Simulation summary

Within rev-vdW-DF2, scission of surface-bound Ti(NH3)Cl3 into surface-bound TiCl3 and NH3 on the N/Ti termination of TiN(100) is found to have a breaking Ti-N bond distance at the TS of 3.86 Å, a ν_imag of the transition state (magnitude, slab frozen) of 170 1/cm, a Q_ads^TS (Bader, net) of -0.47 e and a zero-point energy contribution to the forward activation barrier of -0.06 eV.